When the reaction ZrI* + H* → Zr* + HI* on Al-terminated D023-ZrAl3(110) is calculated with r2SCAN+rVV10//rev-vdW-DF2 (remark: the same calculation in rev-vdW-DF2 missed its lab check; no saddle was found on the path), the proposed-path barrier height with the reactants adsorbed far apart as the zero of energy is 2.72 eV.